1. CoNi2Ge4 [#12], on the lattice of CoPt2Ge4: r²SCAN density of states within about 0.2 eV of the Fermi energy 0.451 states/eV per atom
2. Mn2CoAl3 [#123], -3% biaxial strain in the (001) plane: GGA-PBEsol density of states within about 0.2 eV of the Fermi energy 0.442 states/eV per atom, spin polarization near the Fermi level -20.28 %, max. atomic spin moment ms 2.282 μB, E_MAE (easy axis > 0) 0.108 meV/atom, uniaxial magnetocrystalline anisotropy constant Ku (positive for easy axis) 1.443 MJ/m³, orbital moment m_orb of the most strongly magnetic element 0.024 μB